Computed values

Pt5PbSi (P4/mmm), neutral Pt on the Si site, 28-atom cell by r2SCAN+rVV10 -> density of states within about 0.4 eV of the Fermi level 0.486 states/eV per atom
La6Cu3Zn11InGa9 (P2) by HSEsol (remark: doubtful: the average over energy may be far from the value at the Fermi level itself, and can even change the other way) -> density of states within about 0.4 eV of the Fermi level 0.336 states/eV per atom
Cd2SeTe (Pmc21), (110) surface, 11.5 Å film by BLYP -> calculated smallest direct gap 1.127 eV
Nb6CP2(110) surface (C2/m), 12.7 Å film by r2SCAN+SOC -> work function 3.67 eV
Hf2O, (001) film, about 8 Å thick, with Zr for the outermost Hf by HSEsol -> density of states within about 0.2 eV of the Fermi level 0.520 states/eV per atom
CsTiSeS2(100) surface (P-1), 16.1 Å film by HSE06 -> mean distance to the nearest neighbour 2.532 Å, distance between the film's outermost nuclei 14.44 Å, shortest distance between two atoms 2.145 Å
MnFe3(0001) surface (P63/mmc), 9.7 Å film by TM (remark: doubtful) -> density of states within about 0.2 eV of the Fermi level 0.970 states/eV per atom, spin polarisation near the Fermi level -63.24 %
IrRh2Ni2Al5 (R3m), (11-20) surface, 8.3 Å film by r²SCAN -> density of states within about 0.2 eV of the Fermi level 0.423 states/eV per atom